## Zr$_4$C$_2$O (C2/m)
SevenNet-l3i5 (machine-learned potential) results
K$_0$: 177 GPa

## K$_2$GeF$_6$ (Fm$\bar{3}$m), (110) face, film 8.7 angstroms in thickness
r²SCAN+D3(BJ) results
E$_{vac}$ − E$_{CBM}$: 1.79 eV